DFT results

ordered Hf₀.₇₅Zr₀.₂₅O₂ [#115], -1.2% biaxial strain in the (001) plane; PBE; atomic volume: 11.1 Å3/atom
GaAlO₃ [#8], +3.6% shear strain between [001] and [010]; SevenNet-0 (machine-learned potential); strain-induced change in total energy: 1.875 meV/atom; stress in shear: 1.605 GPa
4H-zinc sulfide [#186], started as P63mc (form 2); HSE06; calculated E_g^dir: 3.508 eV; vs lab value: band gap 3.85 eV (4H)
MnFeCo [#42]; PBE; net magnetization: 0.00 μ_B/atom
ordered In₀.₂₅Ga₀.₅Al₀.₂₅As [#160], -3% uniaxial strain along [0001], other dimensions held; PBE; ⟨d_NN⟩: 2.468 Å; shortest bond length from Al to its first coordination sphere: 2.426 Å; first-shell Al bond distance (max.): 2.496 Å
MgCrPBr [Pmm2], +3% shear strain between [010] and [001]; PBEsol; ⟨d_NN⟩: 2.433 Å; shortest bond length from Mg to its first coordination sphere: 2.454 Å; first-shell Mg bond distance (max.): 2.689 Å
Sn2Si4C5Ge [Pm], -1.2% uniaxial strain along [100]; vdW-DF-cx; density of electronic states g(E) within roughly 0.4 eV on either side of the Fermi level: 0.095 states/eV per atom
tin monoxide, 2D sheet; HSEsol; EA: 2.79 eV
Mn2SSe [C2/m], -0.8% uniaxial strain along [001]; PBEsol (remark: doubtful: the gap is so narrow that the bands may be inverted); directional harmonic mean hole mass ⟨1/m_h*⟩⁻¹: 0.192 m0
Pb2BiNbO6 [Amm2]; r²SCAN; effective mass of electrons: 0.59 m0
TaVSe₅ [#107], at 3 GPa; LDA; density of electronic states g(E) within roughly 0.2 eV on either side of the Fermi level: 0.629 states/eV per atom
AlB₅Sb₆ [#189]; PBE+D3; formation energy from the elements: 0.87 eV per atom
W₄N₃ [#139], at 2 GPa; PBE; calculated VBM–CBM gap: 0.00 eV
Li₃La [#123]; r²SCAN; density of electronic states g(E) within roughly 0.2 eV on either side of the Fermi level: 1.475 states/eV per atom; average electron speed at the Fermi level: 1.887 10⁵ m/s
AuNi₂ [#139], spins alternating (100) planes; PBE (remark: doubtful: it includes the strain energy of another functional's geometry); total energy relative to the FM-initialised calculation: 33.86 meV per Ni atom
Ga7BAs8 [Pm]; rev-vdW-DF2 (remark: doubtful: it includes the strain energy of another functional's geometry); formation energy from the elements: -0.20 eV per atom